NbHfN₂(112̄0) surface (P6̄m2, #187), 6.1 Å thick layer; PET-OMAD-S (machine-learned potential); surface energy γ: 2.4 J m-2
Nb₂O₅(010) surface (Pmmn, #59), 19.3 Å thick layer; DFT-PBEsol; surface energy γ: 0.7 J m-2